Calculated properties

| Formula | System | Method | Remark | Result |
|---|---|---|---|---|
| Zn in place of Ge or Si at the interface of Si on Si0.75Ge0.25(001) | 1.66×10¹⁴ per cm² | DFT-HSE06 | the alloy is an ordered stand-in | energy relative to the main interface site (in place of Si, in the interior of Si0.75Ge0.25) 0.07 eV; energy relative to the main interface site (in place of Si, in the third atomic layer of Si0.75Ge0.25) 0.00 eV; energy relative to the main interface site (in place of Si, in the second atomic layer of Si0.75Ge0.25) 0.01 eV; energy relative to the main interface site (in place of Si, in the interior of Si) 0.33 eV |
| Imma SiB3 (010) with a Fm-3m YP (100) overlayer | - | r2SCAN+rVV10 with HSE06 band edges | this method failed a lab check: a barrier's change between two metals on one substrate | electron barrier 0.62 eV; hole barrier 1.57 eV |
| Fm-3m GeTe (100) with a Pm-3m TaIr3 (100) overlayer | - | r2SCAN+rVV10 | this method failed a lab check: work of separation | work of separation 2.59 J/m² |
| Ir(001) on ZrO2(100) (polar orthorhombic hafnia structure) | - | r2SCAN+rVV10 | - | spacing 1.51 Å |